First-principles data

Calculations on the band of the skeletal bend at C bonded to two C, Co and N (the 3rd highest in wavenumber of 3 such; one mode per cell) at the reacting site after the step aniline → NHPh* + H* (aniline dissociates at a bond to H) on bare Co(0001) (0.8 nm² cell) with DFT (PBEsol) (remark: not checked against measurements; the product may have lower forms) yield an infrared intensity (per cell, field normal to the surface) of 0.4 km/mol. With DFT (PBEsol), we obtain for the band of the symmetric C-H stretch of CH3 bonded to Ir (one mode per cell) at the reacting site after the step Pt(MeCp)Me3 → Pt(MeCp)Me2* + Me* on uncovered (111) face of iridium (cell covering 1.0 square nanometres) (remark: not checked against measurements; other bonds also changed, which the equation doesn't show; the product may have lower forms) an infrared intensity (per cell, field normal to the surface) of 4.6 km/mol. Calculations on the band of the Si-O stretch of OH bonded to Si (mixed with the motion of the slab's own bonds; bend of OH bonded to Si; one mode per cell) at the reacting site before the step O-Hf(C5H5)(NMe2)(OH)* + H2O → O-Hf(C5H5)(OH)2* + HNMe2 (earlier: HfCp(NMe2)3 binds at O-H and loses NMe2 as HNMe2, then H2O replaces the grafted group's NMe2 with OH, releasing HNMe2) on α-cristobalite SiO2(101) with 4.9 single silanols per nm² (1.6 nm² cell) with rev-vdW-DF2 (remark: not checked against measurements) yield an infrared intensity (per cell, field normal to the surface) of 0.2 km/mol. Calculations on the band of the bend of OH bonded to two Hf (mixed with the antisymmetric Hf-O stretch of OH bonded to two Hf; symmetric Hf-O stretch of OH bonded to two Hf; the 4th highest in wavenumber of 5 such; one mode per cell) at the reacting site before the step O-H* + HfCl4 → O-HfCl3* + HCl on hydroxylated m-HfO$_2$(001) with 7.6 bridging OH/nm² (cell covering 1.1 square nanometres) with r²SCAN+rVV10 (remark: not checked against measurements; less sure, as it couples to atoms that were held) yield an infrared intensity (per cell, field normal to the surface) of 0.8 km/mol. Calculations on the band of the Co-C stretch of CH bonded to two C and Co (one mode per cell) at the reacting site after the step CoCp(CO)2 → Co(C5H5)(CO)* + CO* on bare Mo(110) (1.1 nm² cell) with DFT (PBEsol) (remark: not checked against measurements; the product may have lower forms) yield an infrared intensity (per cell, field normal to the surface) of 0.2 km/mol. Calculations on the band of the bend of SiH bonded to three Si (2 modes per cell) at the reacting site before the step Br* + H* → HBr(g) (at the two atoms of one dimer (Si-Br and Si-H)) on otherwise uncovered (001) face of silicon in its 2×1 reconstruction (cell covering 2.4 square nanometres) with DFT (PBEsol) (remark: not checked against measurements) yield an infrared intensity (per cell, field normal to the surface) of 0.0 km/mol. With DFT (PBEsol), we obtain for the band of the rock of CH3 bonded to N (mixed with the antisymmetric N-C stretch of CH3 bonded to N; the 3rd highest in wavenumber of 3 such; one mode per cell) at the reacting site after the step Hf(NMe2)4 → Hf(NMe2)3* + NMe2* on Ru(0001) with 0.25 ML of O in hcp hollows, (2×2) (cell covering 1.0 square nanometres) (remark: not checked against measurements; the product may have lower forms) an infrared intensity (per cell, field normal to the surface) of 0.1 km/mol. With r²SCAN+rVV10, we obtain for the band of the rock of NH2 bonded to Si (2 modes per cell) at the reacting site before the step N-HfCl(NH2)2* + NH3 → N-Hf(NH2)3* + HCl (earlier: HfCl4 binds at N-H and loses Cl as HCl, then NH3 replaces the grafted group's Cl with NH2, releasing HCl (twice)) on β-Si$_3$N$_4$(0001) surface terminated with 6.0 NH$_2$ and 6.0 NH per nm² (cell covering 1.5 square nanometres) (remark: not checked against measurements) an infrared intensity (per cell, field normal to the surface) of 4.0 km/mol. Calculations on the band of the Mo-O stretch of O bonded to two Cu and Mo (one mode per cell) at the reacting site after the step MoO2Cl2 → MoO2Cl* + Cl* on uncovered (110) face of copper (cell covering 1.1 square nanometres) with DFT (PBEsol) (remark: not checked against measurements; the product may have lower forms) yield an infrared intensity (per cell, field normal to the surface) of 1.5 km/mol. Calculations on the band of the bend of CH bonded to two C and Ru (the 2nd highest in wavenumber of 6 such; one mode per cell) at the reacting site after the step RuCp2 → Ru(C5H5)* + C5H5* on bare Rh(111) (1.0 nm² cell) with rev-vdW-DF2 (remark: not checked against measurements; the product may have lower forms) yield an infrared intensity (per cell, field normal to the surface) of 0.0 km/mol. With rev-vdW-DF2, we obtain for the band of the Ge-H stretch of GeH bonded to three Ge (one mode per cell) at the reacting site before the step Ge-H* + Hf(NEtMe)4 → Ge-NEtMe* + HfH(NEtMe)3 on H-saturated Ge(100)-2×1 (two H per dimer, one on each Ge) (cell covering 1.3 square nanometres) (remark: not checked against measurements) an infrared intensity (per cell, field normal to the surface) of 25 km/mol. With r²SCAN+rVV10, we obtain for the band of the bend of OH bonded to Hf (one mode per cell) at the reacting site after the step O-H* + O-Hf(OH)3* → (O)2Hf(OH)2* + H2O (earlier: HfCl4 binds at O-H and loses Cl as HCl, then H2O replaces the grafted group's Cl with OH, releasing HCl (three times)) on hydroxylated α-Al$_2$O$_3$(0001) (15.3 bridging OH/nm²) (cell covering 1.4 square nanometres) (remark: not checked against measurements; the product may have lower forms) an infrared intensity (per cell, field normal to the surface) of 17 km/mol.